Calculated properties

compound, space group, functional, result
Cu3Ga2, #12, DFT (r2SCAN), reflectance (450 nm) 68 %; reflectance (550 nm) 70 %; reflectance (633 nm) 73 %; reflectance (650 nm) 74 %
Y3AgN, Imma, DFT (r2SCAN), states at the Fermi level 0.76 per eV per atom
C12H8Br2O2S, C2/c, r2SCAN+rVV10, distance to the next valence band 0.00 eV
Sc2Rh4Pd2B, I4/mmm, DFT (r2SCAN), shear modulus 79.5 GPa; Young's modulus 210 GPa; Poisson ratio 0.32; density 9.34 g/cm³; hydrostatic bulk modulus 193 GPa; universal anisotropy index 0.14